* B4BaPt4 in I4/m, No. 87: PET-OMat-S (machine-learned potential) lowest q = 0 optical phonon frequency ν_opt (minus sign if imaginary) 74.08 cm^-1
* GeIrLaN in P4/nmm, No. 129: GGA-PBEsol lowest q = 0 optical phonon frequency ν_opt (minus sign if imaginary) 77.41 cm^-1
* CaMgS2 in Cmcm, No. 63: PET-OMat-S (machine-learned potential) lowest q = 0 optical phonon frequency ν_opt (minus sign if imaginary) -33.38 cm^-1
* SSe2Te2Zn5 in I-4m2, No. 119: PET-OMAD-S (machine-learned potential) lowest q = 0 optical phonon frequency ν_opt (minus sign if imaginary) 45.61 cm^-1
* In2NiPd in Fm-3m, No. 225: GGA-PBEsol lowest q = 0 optical phonon frequency ν_opt (minus sign if imaginary) 98.51 cm^-1
* Bi2GeRh3 in Cmc21, No. 36: GGA-PBEsol lowest q = 0 optical phonon frequency ν_opt (minus sign if imaginary) 60.43 cm^-1
* RhSn4 in Ccce, No. 68: PET-OMAD-S (machine-learned potential) lowest q = 0 optical phonon frequency ν_opt (minus sign if imaginary) 50.60 cm^-1
* BaLi2SiTe4 in I-42m, No. 121: PET-MAD-S 1.6 (machine-learned potential) lowest q = 0 optical phonon frequency ν_opt (minus sign if imaginary) 47.06 cm^-1
* In6TeS3Se2 in Cm: PET-OMAD-S+D3(BJ) (machine-learned potential) lowest q = 0 optical phonon frequency ν_opt (minus sign if imaginary) 34.71 cm^-1
* GaAlNAs in P2221: GGA-PBEsol lowest q = 0 optical phonon frequency ν_opt (minus sign if imaginary) 90.75 cm^-1
* K3NbO2S2 in Fmm2, No. 42: GGA-PBEsol lowest q = 0 optical phonon frequency ν_opt (minus sign if imaginary) 58.99 cm^-1
* Cd2HgS2Se in Cmc21: Stillinger-Weber (force field) lowest q = 0 optical phonon frequency ν_opt (minus sign if imaginary) 67.29 cm^-1
* InNi2Zr2 in Cmmm, No. 65: GGA-PBEsol lowest q = 0 optical phonon frequency ν_opt (minus sign if imaginary) 96.10 cm^-1
* Ni6Pd in R-3m, No. 166: MACE-MPA-0 (machine-learned potential) lowest q = 0 optical phonon frequency ν_opt (minus sign if imaginary) 60.97 cm^-1
* Ga2Ni5Pt2 in C2/m, No. 12: GGA-PBEsol lowest q = 0 optical phonon frequency ν_opt (minus sign if imaginary) 84.80 cm^-1
* PtPd3Ni4 in I4/mmm: EAM (force field) lowest q = 0 optical phonon frequency ν_opt (minus sign if imaginary) 95.01 cm^-1
* In2S2Se in R-3m, No. 166: MACE-MPA-0+D3(BJ) (machine-learned potential) lowest q = 0 optical phonon frequency ν_opt (minus sign if imaginary) 15.63 cm^-1
* FePdNi4 in C2/m: GGA-PBEsol lowest q = 0 optical phonon frequency ν_opt (minus sign if imaginary) 158.0 cm^-1
* Pd5Te in Cmmm, No. 65: GGA-PBEsol lowest q = 0 optical phonon frequency ν_opt (minus sign if imaginary) 68.03 cm^-1
* Cr6PtRh5 in Immm, No. 71: PET-OMat-S (machine-learned potential) lowest q = 0 optical phonon frequency ν_opt (minus sign if imaginary) 94.69 cm^-1
* VTeSe4 in P-1: rVV10 lowest q = 0 optical phonon frequency ν_opt (minus sign if imaginary) 41.61 cm^-1
* GeSb2Se2Te2 in R-3m, No. 166: GGA-PBEsol lowest q = 0 optical phonon frequency ν_opt (minus sign if imaginary) 36.44 cm^-1
* CdK2P2Rb2 in R-3m, No. 166: GGA-PBEsol lowest q = 0 optical phonon frequency ν_opt (minus sign if imaginary) 44.29 cm^-1
* AsGa3In2Sb4 in Imm2, No. 44: PET-OMAD-S (machine-learned potential) lowest q = 0 optical phonon frequency ν_opt (minus sign if imaginary) 36.71 cm^-1